Simulation summary

TASK on r2SCAN geometries run on 0.781 at.% Si-substituted Ge (Fd-3m, impurity density 3.4×10²⁰ cm⁻³), periodic charge-neutral doping, pristine r2SCAN lattice constants, SOC not included, using the L-valley conduction band edge (remark: the same calculation in HSE06 missed its lab check; other states lie between the host-like edges; the band edge that is followed isn't the host's outermost in this method) finished: theoretical change in the gap between the host-like VBM and CBM on doping = 0.006 eV
RPBE-D3//r2SCAN+rVV10 run on CO2 adsorbed on Si(110), with one H on each top Si atom, coverage 0.80 per nm², intact (remark: not checked against measurements) finished: adsorption energy, negative when adsorption is favourable = -0.13 eV